First-principles data

orthorhombic RuPa (space group Cmcm, orthorhombic)
functional: r²SCAN
net magnetic moment: 0.0 μB per atom

orthorhombic BeCsI3 (space group Immm, orthorhombic)
functional: r2SCAN+rVV10
highest vibration at Γ, without the longitudinal shift: 487 cm⁻¹
strongest Raman line between 120 and 400 cm⁻¹: 141 cm⁻¹
scattering efficiency of the strongest Raman line between 120 and 400 cm⁻¹: 212.8 10⁻⁹ per cm and steradian
scattering efficiency of all the Raman lines between 120 and 400 cm⁻¹, longitudinal ones aside: 221.3 10⁻⁹ per cm and steradian
share of the strongest Raman line between 120 and 400 cm⁻¹ in the spectrum's area: 42 %

cubic IrBaAs (space group P2_13, cubic)
functional: r²SCAN
formation energy: -0.9 eV per atom

tetragonal ZnCuKS2 (space group I-4m2, tetragonal)
functional: r2SCAN+rVV10 with independent particles and HSE06's gap, at long wavelengths
long-wave birefringence by independent particles: 0.052
long-wave refractive index by independent particles: 2.25

tetragonal CdTl2SiSe4 (space group I-42m, tetragonal)
functional: HSE06 with spin-orbit coupling
excess of the least direct gap over the band gap by HSE06 with spin-orbit coupling: 0.00 eV
narrowing of HSE06's band gap by spin-orbit coupling: 0.22 eV

orthorhombic LiKO (space group Cmce, orthorhombic)
functional: HSE06
computed least direct gap: 3.07 eV

tetragonal AlNaSe2 (space group I4/mcm, tetragonal)
functional: r2SCAN+rVV10
remark: without LO-TO splitting
highest zone-center phonon frequency: 413 cm⁻¹

tetragonal GaBeCo4Si2 (space group P4/mmm, tetragonal)
functional: r²SCAN
density: 7.50 g/cm³
cohesive energy: 4.72 eV/atom
states at Fermi level: 0.229 per eV per atom

orthorhombic MoO3·H2O (space group Cmc2_1, orthorhombic), no spin
functional: r2SCAN+rVV10
volume: 11 Å³ per atom

orthorhombic BaGe4Si2 (space group Cmcm, orthorhombic)
functional: r2SCAN+rVV10
computed band gap: 0.0 eV

cubic KTeO3 (space group Fm-3m, cubic)
functional: r²SCAN
density: 5.26 g/cm³
energy above competing phases: 92 meV/atom
cohesive energy: 3.67 eV/atom

rhombohedral Pt2NaSe3 (space group R-3m, rhombohedral)
functional: r2SCAN, on the structure from r2SCAN+rVV10
electronic permittivity in r2SCAN: 10.69

monoclinic Zn2BiLi3O6 (space group C2/m, monoclinic)
functional: HSE06
computed least direct gap: 3.38 eV
density: 6.29 g/cm³
energy above competing phases: 28 meV/atom

rhombohedral Al3LaS6 (space group R3, rhombohedral)
functional: LDA
depth of absorption at 30.4 nm by TDDFT: 146.6 nm
depth of absorption at 58.4 nm by TDDFT: 15.6 nm
reflectance at 30.4 nm by TDDFT: 0.34 %
reflectance at 58.4 nm by TDDFT: 6.6 %
depth of absorption at 30.4 nm over that at 58.4 nm: 9.4

orthorhombic Ge2O3Te (space group Ima2, orthorhombic)
functional: r²SCAN
volume: 22 Å³ per atom

trigonal Cu2LaLiP2 (space group P-3m1, trigonal)
functional: r²SCAN
net magnetic moment: 0.0 μB per atom